Simulation summary

| formula | case | theory | remark | shortest Si–Ti bond length between adsorbate and surface [angstrom] | shortest adsorbate-surface Si-Si bond length [angstrom] | longest intra-adsorbate Cl-Si bond length [angstrom] | d(Si–H) in the adsorbate [angstrom] |
|---|---|---|---|---|---|---|---|
| SiHCl2 adsorbed on Si-terminated C54-TiSi2(111) precovered with 3.9 (Cp) per nm² | A = 1.82 nm² | rev-vdW-DF2 | the layer has a lower arrangement that the search missed | 2.57 | 2.92 | 2.18 | 1.49 |